Simulation summary

* TaRhCo2 (P4/mmm): DFT-PBEsol compression modulus 279 GPa
* GaAs (R-3m): DFT-PBE compression modulus 54 GPa; vs observed: GaAs (zincblende, F-43m): bulk modulus 77 GPa
* w-BN: DFT (LDA) compression modulus 409 GPa; vs observed: bulk modulus 400 GPa (wurtzite, 300 K)
* ZrC (Fm-3m), at the lattice parameters of TiC: DFT-PBEsol compression modulus 578 GPa; vs observed: unstrained ZrC (rock salt, Fm-3m): bulk modulus 223.1 GPa (single crystal, from stiffness constants)
* Ba2Pd4PGe3 (P4mm): PET-OMat-S (machine-learned potential) compression modulus 70 GPa
* AlGaAsN (I2_12_12_1): PET-OMat-S (machine-learned potential) compression modulus 101 GPa
* Al3PAs2 (P3m1), at the lattice parameters of Ga3PAs2: DFT-PBEsol compression modulus 81 GPa
* Pb3Si3N8 (R3): SevenNet-l3i5 (machine-learned potential) compression modulus 143 GPa
* ordered Ge0.5Si0.5O2 (Cmmm): PW91+U compression modulus 240 GPa
* L12 ScGa3 (Pm-3m): SevenNet-l3i5 (machine-learned potential) compression modulus 67 GPa
* cubic YSn3: DFT (r2SCAN) compression modulus 63 GPa
* Cd3Zn3TeS2Se3 (P31m): DFT-PBE compression modulus 50 GPa